| Crystal | Symmetry | System | Theory | Remark | Result |
|---|---|---|---|---|---|
| Ba-Mg-Pd-Al compound BaMgPdAl | #160 | point defect Pb(Al), on 1 of 8 sublattice sites | PBEsol | - | energy of substitution -0.03 eV |
| Ta-Mo-Ru-Pt compound TaMoRuPt | #47 | - | HSE06 | - | DOS near EF (about ±0.4 eV) 0.570 states/eV per atom |
| Na2IrO4 | C2/m | (001) surface, 15.7 Å film | PBEsol | - | DOS near EF (about ±0.2 eV) 0.672 states/eV per atom; spin polarization ratio near the Fermi energy 46.30 %; maximum site-projected spin moment 0.469 Bohr magnetons |
| Zr2VSi2 | P4/mbm | neutral Zr vacancy, 30-atom cell | r2SCAN | - | DOS near EF (about ±0.4 eV) 0.691 states/eV per atom |
| Ti6NO2(11-20) surface | #162 | 10.2 Å thick film | r²SCAN+D3(BJ) | - | DOS near EF (about ±0.2 eV) 0.984 states/eV per atom |
| Hf-Au-Zn compound Hf2Au8Zn | #71 | (001) slab, 19.0 Å thick film | SevenNet-0 (machine-learned potential) | - | surface energy per unit area 1.12 J/m^2 |
| TaW2ReSe8 | Pmm2 | - | rVV10 | doubtful: the cells may be in different spin or electronic states, so their differences needn't come from the stated change | DOS near EF (about ±0.4 eV) 0.415 states/eV per atom; polycrystalline shear modulus in the Voigt-Reuss-Hill approximation 31.19 GPa; Hill Young's modulus EH 77.31 GPa |
| lanthanum silver telluride LaAg8Te6 | #148 | (10-11) slab, 12.6 Å thick film | HISS | - | DOS near EF (about ±0.2 eV) 0.285 states/eV per atom |